Calculated properties

formula, space group, case, method, length of the most stretched Ga–As bond at 12.5% tensile strain [Å], length of the most stretched Ga–As bond at 14.1% tensile strain [Å], length of the most stretched Ga–As bond at 15% tensile strain [Å], length of the most stretched Ga–As bond at 15.6% tensile strain [Å], length of the most stretched Ga–As bond at 16.2% tensile strain [Å], length of the most stretched Ga–As bond at 17.5% tensile strain [Å]
GaAs, F-43m, "ordered Sc-for-Ga substitution (1 per 8 Ga sites), neutral Ga7ScAs8 supercell, space group F-43m, uniaxial tension along [111], all other stress components relaxed", DFT-r2SCAN, 2.832, 2.934, 3.005, 3.047, 3.115, 3.308